At the r2SCAN level, carbon in an interstitial position in cubic RuSi [No. 221] (energetically preferred site, C with 2 Si and 4 Ru neighbors) shows a vibrational energy ħω of C in the fixed host (lowest of three modes) of 73 meV, a vibrational energy ħω of C in the fixed host (middle of three modes) of 73 meV and a vibrational energy ħω of C in the fixed host (highest of three modes) of 112 meV.